First-principles data

When hexagonal GeSb4Te7 (P-3m1) is calculated with r2SCAN with spin-orbit coupling, the band gap by r2SCAN with spin-orbit coupling is 0.00 eV.